Computed values

formula, space group, case, method, remark, result, experiment
Co4SnGe7, "P-43m, cubic", -, DFT (LDA), -, cell volume per atom 14.9 Å³/atom, -
Nb2PtAl3, "P63/mmc, hexagonal", -, DFT-PBEsol, without LO-TO splitting, highest optical phonon frequency at Γ 533 1/cm, -
L12 PtCu3, -, biaxially strained by +2.4% in the (001) plane, hybrid DFT (HSE06), -, calculated band gap 0.00 eV, "unstrained PtCu3 (ordered L1_2, Pm-3m): band gap 0 eV (metallic, no gap)"
Rb2CuBi, "Cmcm, orthorhombic", -, DFT-PBEsol, -, elastic-constant Debye temperature T_D 110.8 K, -
Ge4S2SeTe, "Cm, monoclinic", -, DFT (r2SCAN), doubtful: it relaxed to a cell whose proportions differ from the given one's by over 8%, Hill-averaged shear modulus G_H 16.10 GPa; polycrystalline Young's modulus (Hill) 40.28 GPa; ν_VRH 0.251; aggregate compressional wave velocity V_P 3.171 km/s; aggregate shear-wave velocity V_S 1.828 km/s, -
BaLaPt4, "F-43m, cubic", lattice parameters set to CaLaPt4 values, DFT (r2SCAN), -, "N(E) within ~0.2 eV of E_F 0.607 states/eV per atom; Drude ħω_p (rms average over x, y and z) 4.205 eV; ρ × λ (directional average) 12.26 10⁻¹⁶ Ω m²", -
MgHgO2, R-3m, at 16 GPa, hybrid DFT (HSE06), -, cell volume per atom 11.9 Å³/atom, -
Ti2NbPt, "Fm-3m, cubic", -, HISS+SOC, -, cell volume per atom 15.7 Å³/atom, -
ZrAl, "Cmcm, orthorhombic", lattice parameters set to ZrSi values, hybrid DFT (HSE06), -, calculated band gap 0.00 eV, "unstrained ZrAl (Cmcm): band gap 0 eV (metallic, no gap)"
YNiRh, "P-6m2, hexagonal", -, hybrid DFT (HSE06), -, cell volume per atom 18.0 Å³/atom, -
Sc2NbAlC, "P4/mmm, tetragonal", -, MS1, -, heat of formation -0.45 eV atom⁻¹, -
InGa2BSb3P, "Cm, monoclinic", -, hybrid DFT (HSE06), without LO-TO splitting, highest optical phonon frequency at Γ 588 1/cm, -
hexagonal yttrium disilicide, -, +2.4% uniaxial strain parallel to [1-100], SevenNet-0 (machine-learned potential), without LO-TO splitting, highest optical phonon frequency at Γ 333 1/cm, -
HgSnSe, Cmme, -, DFT (LDA), -, cell volume per atom 24.8 Å³/atom, -
Cd3Zn3S2Se4, P3m1, -, r2SCAN+D3(BJ)-ATM, without LO-TO splitting, highest optical phonon frequency at Γ 325 1/cm, -
Ti5MoCo4, P4/mmm, +1.5% biaxial strain in the (110) plane, EAM (force field), -, lowest optical phonon frequency at Γ (imaginary shown as negative) 69.26 1/cm, -
Fr2Tl3InCl6, "Amm2, orthorhombic", -, DFT (r2SCAN), -, cell volume per atom 37.8 Å³/atom, -
VMnGa, "I4mm, tetragonal", "uniaxial strain ∥ [001]: +1.5%, transverse dimensions constant", DFT (r2SCAN), without LO-TO splitting, highest optical phonon frequency at Γ 353 1/cm, -
Ti3Ir2ZnGaAl2, "Amm2, orthorhombic", -, SevenNet-l3i5 (machine-learned potential), -, lowest optical phonon frequency at Γ (imaginary shown as negative) 64.70 1/cm, -
Mg5ZnO6, "P4/mmm, tetragonal", "(001) in-plane biaxial strain of +3%, no out-of-plane cell relaxation", RS-DDH, -, calculated band gap 5.40 eV, -
YNiSb, "P63/mmc, hexagonal", lattice parameters set to YNiAs values, DFT (r2SCAN), -, N(E) within ~0.2 eV of E_F 0.450 states/eV per atom; maximum site-projected spin moment 0.000 Bohr magnetons, -
AgAu2In, "P4/mmm, tetragonal", -, PET-OMAD-S (machine-learned potential), doubtful: it relaxed to a cell whose proportions differ from the given one's by over 8%, B_0 114 GPa, -
CdTe (cadmium telluride), -, "[001], [110] shear strain component = +2.25%", hybrid DFT (HSE06), -, calculated direct band gap 1.457 eV, "unstrained CdTe (cubic, F-43m): band gap 1.45 eV"
RbYRuH6, "F-43m, cubic", -, DFT (r2SCAN), -, electron effective mass m* 0.88 m_e, -